Computed values

one HF molecule on free-standing graphene with a six-atom hole (one ring), dissociated and chemisorbed / r2SCAN+rVV10 (remark: one such state, which may not be the lowest) / maximum displacement of the membrane atoms 0.19 angstrom / total spin magnetic moment 0.00 μ_B / magnitude of the largest atomic moment opposing the main one, in its PAW sphere 0.58 μ_B / largest magnitude among the atomic moments, PAW sphere 0.59 μ_B